{"formula": "YZrRh", "sg": "Pnma, orthorhombic", "xc": "r2SCAN meta-GGA", "average Bader charge of Y [e]": 1.50, "average Bader charge of Zr [e]": 1.16, "average Bader charge of Rh [e]": -2.66}
{"formula": "Sr2Ag3Al4Si", "sg": "P-4m2", "xc": "r2SCAN meta-GGA", "average Bader charge of Sr [e]": 1.37, "average Bader charge of Ag [e]": -1.63, "average Bader charge of Al [e]": 0.92, "average Bader charge of Si [e]": -1.53}
{"formula": "Ra4UN4", "sg": "C2/m, monoclinic", "xc": "r²SCAN+rVV10", "magnetization [T]": 0.016, "P(EF) [%]": 23}
{"formula": "K2AsS3", "sg": "C2/m", "xc": "r²SCAN+rVV10 shifted to the HSE06 gap", "refractive index for 589 nm light polarised parallel to the a-axis": 2.07, "refractive index along the b axis at 589 nm": 2.11, "RI (λ = 589 nm, ⊥ ab plane)": 2.12}
{"formula": "Cs2Rb3AgCl6", "sg": "C2/m, monoclinic", "xc": "r²SCAN+rVV10", "Cs-site Vzz [×10²¹ V/m²]": -4.37, "(Vxx − Vyy)/Vzz at the Cs site": 0.38, "unsigned quadrupole coupling constant (QCC) of Cs [MHz]": 0.362, "highest-frequency Cs NQR line [MHz]": 0.076, "Ag-site Vzz [×10²¹ V/m²]": -12.1, "(Vxx − Vyy)/Vzz at the Ag site": 0.15}
{"formula": "VFeCo4Ga2", "sg": "R-3m", "xc": "r2SCAN meta-GGA", "calculated bandgap [eV]": 0.00}
{"formula": "Sr3Al2NbO9", "sg": "P-3m1", "xc": "r2SCAN meta-GGA", "magnetic moment per atom [Bohr magnetons per atom]": 0.00}
{"formula": "BaAgInSe3", "sg": "P21/m, monoclinic", "xc": "r²SCAN+rVV10", "shortest Ag–Se bond length [Å]": 2.65, "shortest In–Se bond length [Å]": 2.67, "shortest Ba–Se bond length [Å]": 3.26}